{"formula": "YHCl", "sg": "R3̄m, rhombohedral", "xc": "r2SCAN+rVV10", "ΔHf [eV atom⁻¹]": -1.70}
{"formula": "HfCdB", "sg": "P-3m1", "xc": "r2SCAN meta-GGA", "ΔHf [eV atom⁻¹]": -0.56}